First-principles data

methylated amorphous SiO₂ with 2.8 Si-CH₃/nm² and 1.4 OH/nm² (model of SiOCH), 1-hexene adsorbed, 1.45 nm² cell, gas at 10 Pa / transition-state theory on ωB97M-V//r2SCAN+rVV10 (remark: not checked against measurements; one patch of a glass that a learned potential made; the slab may have a lower form) / log10 of the equilibrium fractional coverage by the intact molecule at 250 °C, ignoring reactions -7.0
a free-standing (001) film of 8 cation layers cut from polar orthorhombic (Pca21) Hf0.5Zr0.5O2, polar axis c, Hf and Zr in alternate planes, with 1 × (F⁻ added on the positive face and O replaced by F on the negative face) per 26 Å² cell / r2SCAN+rVV10 (remark: not checked against measurements) / layer-averaged bond length for cation layer 7 (layer 1 at the positive polar face) 2.141 Å / layer-averaged bond length for cation layer 8 (layer 1 at the positive polar face) 2.095 Å
amorphous oxide with a metal composition of In:Ga:Zn = 10:1:1, O atom (bonded to 2 In and 1 Ga; 2.92 Å from the defect) at an O vacancy holding one H (charge +1; as H on metal; the missing O was bonded to 3 In; nearest metals In at 1.8 Å, In at 2.2 Å, In at 2.3 Å, In at 3.2 Å and In at 3.6 Å) / HSE06 on r2SCAN geometries (remark: such values missed their lab check; a learned potential made the glass) / ¹⁷O quadrupolar coupling constant C_Q 5.34 MHz
Si(001)-(2×1) with all other surface sites capped by H, reaction Cl* + H* → HCl(g) (recombinative desorption; both atoms leave one Si atom) with both atoms from the first of two neighbouring top atoms that aren't dimerised (SiH-Cl and SiH-H), 2.36 nm² cell / transition-state theory on rev-vdW-DF2//r2SCAN+rVV10 (remark: r2SCAN+rVV10 missed its lab check on barriers) / log10(k/s⁻¹) at 400 °C -3.8 / log10(k/s⁻¹) at 600 °C 0.3 / log10(k/s⁻¹) at 800 °C 2.8 / log10(k/s⁻¹) at 1000 °C 4.6
one Ru atom filling a monovacancy 1.8 Å beneath the Ir(100) surface / RPBE on rescaled rev-vdW-DF2 geometries (remark: the same calculation in rev-vdW-DF2 missed its lab check on pure metals; the real surface reconstructs, unlike this one) / E_sub (Ru replacing Ir, solid Ru and Ir as references) -0.22 eV / segregation energy relative to the equivalent site 3.8 Å below the surface (negative if this site is favored) -0.11 eV
overlayer of SiH on the Si-terminated hexagonal MoSi₂(101̄1) surface, 1.07 nm² cell / rev-vdW-DF2 (remark: not checked against measurements) / mean reaction energy per adsorbate for forming the adlayer from SiH₄(g) and H₂(g), at 13.1 nm⁻² -0.18 eV / mean reaction energy per adsorbate for forming the adlayer from SiH₄(g) and H₂(g), at 14.1 nm⁻² -0.09 eV
MoH(CO)₂(g) dissociating to MoH(CO)(g) and CO(g) / ωB97M-V//ωB97X-D3(BJ) (remark: not checked against measurements) / bond dissociation energy at 0 K 1.51 eV
amorphous-phase HfO₂, θ(F) = 6.7 nm⁻², reaction Hf* + 4 F* + H2(g) → Hf vacancy + HfHF3(g) + HF(g) at a top Hf atom (originally bonded to 5 F and 1 O), 1.19 nm² cell / r2SCAN+rVV10 (remark: this method missed its lab check on which materials etch; one patch of a glass that a learned potential made; the surface is metastable, as it has a lower form) / overall reaction energy, normalised to the number of atoms removed 6.47 eV